First-principles data

Calculations on a sheet of NiBr2 (nickel bromide) (-1% uniaxial strain in its plane, at right angles to a shortest lattice vector) with DFT-PBEsol yield a maximum local spin moment of 1.332 Bohr magnetons, an energy difference ΔE with respect to the unstrained lattice of 0.654 meV/atom and a σ2D (uniaxial, tensile positive) of -0.492 N/m.
With DFT-PBE, we obtain for TaVO5 (space group Pmm2) a hole effective mass (harmonic mean over directions) of 2.786 m_e.